Calculations on TaMnNi2 (I-4m2) with r2SCAN yield a μ₀H_A (r²SCAN) of 14.9 T, a hardness parameter κ calculated with r2SCAN of 3.13, a r2SCAN upper bound on the energy product of 115 kJ/m³ and a magnetization μ_0M (r2SCAN) of 0.76 T.

With PBE, we obtain for potassium palladium selenide (K2PdSe2) (Immm) a mean atomic volume of 28 Å^3/atom.